Computed values

Mg3CdO4 (P-43m) | MACE-MPA-0+D3(BJ) (machine-learned potential) | cell volume per atom: 12.9 Å3/atom
IrCoSi4 (P4/mmm), (101) facet, 9.6 Å film | PBE (remark: doubtful: the cell's symmetry or starting geometry may have kept it from a lower structure) | nearest-neighbor distance averaged over all atoms: 2.329 angstrom | vertical distance between the film's topmost and bottommost nuclei: 7.856 angstrom | smallest interatomic separation: 2.273 angstrom
Pd4Te5Se3 (P3m1) | PET-OMAD-S (machine-learned potential) | B0: 71 GPa
Co7AuIn4 (P2/m) | r²SCAN | density of states N(E) averaged over approximately EF ± 0.4 eV: 0.806 states/eV per atom | near-EF spin polarization: -57.53 % | maximum spin magnetic moment on a single atom: 2.241 μB
GaSBr, 2D sheet | TPSS | E_vac − E_VBM: 6.34 eV
HfIrSi2 (Pmn21), (110) facet, 9.9 Å film | PBE | nearest-neighbor distance averaged over all atoms: 2.490 angstrom | vertical distance between the film's topmost and bottommost nuclei: 9.632 angstrom | smallest interatomic separation: 2.291 angstrom
In2SbBi (P4mm), neutral In(Sb) defect, 32-atom cell | PBE+D3(BJ) | mean outward NN displacement Δr around the defect: -0.095 angstrom | largest atomic shift in the host crystal: 0.096 angstrom
PdNi (R-3m), (10-10) facet, 5.4 Å film | PBEsol | computed bandgap energy: 0.00 eV